In experiments on NbLuO4 (C2/c), the static permittivity is 17.4 (ceramic, microwave frequency (GHz)). We ran DFT (PBEsol) on NbLuO₄ (I4₁/amd) and found that its static dielectric constant κ is 14.8.
When Ga₃Sr₃Si₂GeH₃ (R3) is calculated with DFT (PBEsol) (remark: doubtful), the static dielectric constant κ is 21.6.
We ran DFT (PBEsol) on PbHg₃F₈ (Pm-3m) and found that its static dielectric constant κ is 13.4.
When Al₂ScN₃ (I-4m2) is calculated with DFT (PBEsol), the static dielectric constant κ is 10.4.